[LDA] VNi2Ga (110) (P4/mmm, tetragonal), 7.4-Å-thick slab: density of states within about 0.2 eV of the Fermi level = 0.873 states/eV per atom
[BEEF-vdW] Co2Ag3Cu (11-20) (P3m1, trigonal), 8.1-Å-thick slab: density of states within about 0.2 eV of the Fermi level = 0.750 states/eV per atom, spin polarisation near the Fermi level = -57.87 %, largest spin moment on one atom = 1.765 μB
[r2SCAN] Ni8Ga2Sb, (001)-oriented slab, ca. 11 Å thick, in the ordered crystal's own setting, outermost Ni sites occupied by Co: density of states within about 0.2 eV of the Fermi level = 0.725 states/eV per atom, spin polarisation near the Fermi level = -20.61 %, largest spin moment on one atom = 1.989 μB
[v2-sregTM] Ba2TaS2Se2 (I4/mmm, tetragonal): density of states within about 0.2 eV of the Fermi level = 0.505 states/eV per atom
[PBEsol] Cu3In (0001) (P6_3/mmc, hexagonal), 6.4-Å-thick slab: density of states within about 0.2 eV of the Fermi level = 0.409 states/eV per atom
[HSE06] NbPt2 (100) (Immm, orthorhombic), 7.0-Å-thick slab: density of states within about 0.2 eV of the Fermi level = 0.630 states/eV per atom
[r2SCAN+SOC] V8Mo (100) (I4/mmm, tetragonal), 8.9-Å-thick slab: density of states within about 0.2 eV of the Fermi level = 1.093 states/eV per atom
[PBEsol] WRu5, (10-10) film, about 8 Å thick ({11-20} on the underlying hexagonal axes), with Co for the outermost Ru: density of states within about 0.2 eV of the Fermi level = 1.256 states/eV per atom, spin polarisation near the Fermi level = -22.58 %, largest spin moment on one atom = 1.666 μB
[r2SCAN] W4Pt5Cu (P4/mmm), (110) surface, 7.7 Å film: density of states within about 0.2 eV of the Fermi level = 0.693 states/eV per atom
[r2SCAN] Sc4RhCu2Ga (R-3m), (10-10) surface, 6.6 Å film: density of states within about 0.2 eV of the Fermi level = 0.633 states/eV per atom
[HSEsol] NbTi2C3 (P-3m1, trigonal): density of states within about 0.2 eV of the Fermi level = 0.212 states/eV per atom
[PBEsol] PdNi2Sn4 (0001) (R-3m, rhombohedral), 8.9-Å-thick slab: density of states within about 0.2 eV of the Fermi level = 0.560 states/eV per atom